Crystal  Case  Theory  Remark  ⁹¹Zr Fermi contact term A_iso [MHz]
baddeleyite (ZrO₂)  F substituting for O, charge 0, spin 1/2, on the O site with 3 Zr at a mean 2.09 Å, about C1 symmetry, nucleus: Zr with 7 O at 2.07 to 2.29 Å, 3.32 Å from the atom with the most spin  PBEsol on HSE06 geometries  hardly checked against measurements for such a metal; much of the isotropic part may be the PAW potential's error; the isotropic part is numerically unsure by about 3 MHz; the orbital term is left out, and may be large; the isotropic part lacks core polarization  10.9